Computed values

| crystal | space group | case | functional | substitution energy E_sub [eV] |
|---|---|---|---|---|
| Mg2Hg3Zn2Te7 | P1 | point defect Al_Zn (site 1 of 2), 1-in-4 replacement | DFT-r2SCAN | 0.82 |